1. V₂Ta₅C₆Si (R3m, rhombohedral), (0001)-plane biaxial strain: +2%: r²SCAN average DOS within approximately ±0.4 eV of the Fermi level 0.459 states/eV per atom, energy relative to the unstrained structure 14.60 meV per atom, avg. in-plane stress (+ = tension) 9.992 GPa
2. InBAsSb (R3m, rhombohedral): r2SCAN+D3(BJ) (remark: doubtful: it includes the strain energy of another functional's geometry) ΔHf 0.13 eV atom⁻¹
3. Zn₅Hg₂S₆Te (R3m, rhombohedral): PBEsol a-axis length 3.948 Å, lattice parameter c 68.62 Å, ρ 5.636 g/cm3, ⟨dNN⟩ 2.377 Å, minimum distance from Zn to its nearest neighbors 2.285 Å, longest Zn–neighbour distance in the first coordination sphere 2.623 Å
4. Al₂AgTi (P4/mmm, tetragonal), under an applied pressure of 3 GPa: LDA calculated energy gap 0.00 eV
5. A-lanthana, (0001)-plane biaxial strain: +2.25%: PBE+D3(BJ) energy relative to the unstrained structure 11.26 meV per atom, avg. in-plane stress (+ = tension) 4.747 GPa
6. GaIn₃Te₂S₂ (P3m1, trigonal), (0001)-plane biaxial strain: -0.75%: r²SCAN hole effective mass (harmonic mean over directions) 0.386 m0
7. GaScN₂ (R-3m, rhombohedral), +1% biaxial strain in (10-10), no Poisson relaxation: GW (G0W0@PBE) calculated energy gap 2.57 eV
8. Ni₅Ge₃ (C2/c, monoclinic), -1% strain applied along the [001] axis: PBEsol a-axis length 10.70 Å, unit-cell parameter b 6.670 Å, lattice parameter c 6.223 Å, ρ 8.881 g/cm3, ⟨dNN⟩ 2.361 Å, minimum distance from Ni to its nearest neighbors 2.331 Å
9. ScMgGe (P63/mmc): r²SCAN calculated energy gap 0.00 eV
10. Ni₂Pt₂Pd (Imm2, orthorhombic), keeping the CoPt₂Ni₂ lattice: PBEsol total magnetic moment per atom 0.42 Bohr magnetons per atom
11. CuAu-ordered AlGaAs₂, +1.5% strain applied along the [100] axis: r2SCAN+D4 electron effective mass m* 0.16 m0
12. NiCo₃Si₄ (R3, rhombohedral), +1.5% strain applied along the [1-100] axis: GFN1-xTB (tight binding) atomic volume 11.7 A^3/atom
13. Zn₂Mg₂S₃Te (P3m1, trigonal): PET-OMat-S (machine-learned potential) compression modulus 51 GPa
14. alpha-LiH₂N (I-4, tetragonal), under +0.75% shear between [001] and [110]: LDA calculated energy gap 3.14 eV
15. AuAgBr₂ (P3m1, trigonal): PBE calculated energy gap 0.22 eV
16. ZrTiCo2Bi2 (P-4m2): BLYP softest optical mode frequency at q = 0 (negative if unstable) 57.44 1/cm